DFT results

With r²SCAN+rVV10, we obtain for tetragonal (P42/nmc) Hf0.5Zr0.5O2 co-doped with 3.12 at.% Ba and 6.25 at.% Ta (cation basis) (σ = 0, single SQS configuration, Zr15Hf14Ta2BaO64) (remark: the tetragonal cell is distorted, and is tetragonal only on average) an average Born effective charge of Ta of 6.15 e, an average Born effective charge of Hf of 5.28 e, an average Born effective charge of Zr of 5.38 e, an average Born effective charge of Ba of 2.87 e and an average Born effective charge of O of -2.65 e.